Simulation summary

Formula & Functional & Remark & Result \\
\hline
isolated Ru adatom on 1 ML pseudomorphic Pd/Ru(0001) & transition-state theory on RPBE with r²SCAN+rVV10's prefactor & not checked against measurements; the added element's arrangement is assumed; only a scale, as the barrier is under 3 kT & single-path hopping rate in the most favourable direction at 250 °C 1.5e+11 s⁻¹; single-path hopping rate in the most favourable direction at 400 °C 2.6e+11 s⁻¹ \\
one Nb adatom on pseudomorphic 2 ML Nb/Ta(110) & transition-state theory on RPBE with r²SCAN+rVV10's prefactor & not checked against measurements; functionals disagree on its spin; the added element's arrangement is assumed & single-path hopping rate in the most favourable direction at 25 °C 2e+08 s⁻¹; single-path hopping rate in the most favourable direction at 100 °C 1.2e+09 s⁻¹; single-path hopping rate in the most favourable direction at 250 °C 9.7e+09 s⁻¹; single-path hopping rate in the most favourable direction at 400 °C 3.1e+10 s⁻¹ \\
a single Rh adatom on Rh(111) with Cu in a quarter of its top layer & transition-state theory on PBEsol & not checked against measurements; the added element's arrangement is assumed & single-path hopping rate in the most favourable direction at 25 °C 2.5e+06 s⁻¹; single-path hopping rate in the most favourable direction at 100 °C 3.9e+07 s⁻¹; single-path hopping rate in the most favourable direction at 250 °C 8.8e+08 s⁻¹; single-path hopping rate in the most favourable direction at 400 °C 5e+09 s⁻¹ \\
Pd_1 on W(110) & transition-state theory on PBEsol with r²SCAN+rVV10's prefactor & the same calculation in r2SCAN+rVV10 missed its lab check on barriers & single-path hopping rate in the most favourable direction at 25 °C 2700 s⁻¹; single-path hopping rate in the most favourable direction at 100 °C 150000 s⁻¹; single-path hopping rate in the most favourable direction at 250 °C 1.4e+07 s⁻¹; single-path hopping rate in the most favourable direction at 400 °C 1.8e+08 s⁻¹ \\
a single Ru adatom on Ir(111) with a quarter monolayer of S & transition-state theory on PBEsol & not checked against measurements; functionals disagree on its spin; the added element's arrangement is assumed; the prefactor is assumed, and may be tenfold off & single-path hopping rate in the most favourable direction at 25 °C 55 s⁻¹; single-path hopping rate in the most favourable direction at 100 °C 11000 s⁻¹; single-path hopping rate in the most favourable direction at 250 °C 5.5e+06 s⁻¹; single-path hopping rate in the most favourable direction at 400 °C 1.8e+08 s⁻¹ \\
Ni on graphene (one adsorbed atom) & transition-state theory on r²SCAN+rVV10 & this method missed its lab check on barriers & single-path hopping rate in the most favourable direction at 25 °C 1.8e+08 s⁻¹; single-path hopping rate in the most favourable direction at 100 °C 1.3e+09 s⁻¹; single-path hopping rate in the most favourable direction at 250 °C 1.3e+10 s⁻¹; single-path hopping rate in the most favourable direction at 400 °C 4.7e+10 s⁻¹ \\
a single Zn adatom on Mo(110) & transition-state theory on r²SCAN+rVV10 & this method missed its lab check on barriers & single-path hopping rate in the most favourable direction at 25 °C 5.7e+07 s⁻¹; single-path hopping rate in the most favourable direction at 100 °C 4.6e+08 s⁻¹; single-path hopping rate in the most favourable direction at 250 °C 5e+09 s⁻¹; single-path hopping rate in the most favourable direction at 400 °C 1.9e+10 s⁻¹ \\
Mo monomer on Co(0001) with a quarter of the first-layer atoms replaced by Si & transition-state theory on RPBE & not checked against measurements; the added element's arrangement is assumed & single-path hopping rate in the most favourable direction at 25 °C 2.1e+09 s⁻¹; single-path hopping rate in the most favourable direction at 100 °C 9.1e+09 s⁻¹; single-path hopping rate in the most favourable direction at 250 °C 5e+10 s⁻¹; single-path hopping rate in the most favourable direction at 400 °C 1.3e+11 s⁻¹ \\